First-principles data

Formula, Case, Functional, Remark, Change in the ideal tensile strength from the clean boundary's [%]
fcc Cu Σ5(210)[001] symmetric tilt grain boundary with substitutional P, "one P atom per 0.14 nm² of boundary, pulled along its normal at 0 K with the lateral lattice held, 30-site bicrystal 3.6 Å across at its narrowest with boundaries 12 Å apart", DFT (r2SCAN), not checked against measurements, -29.6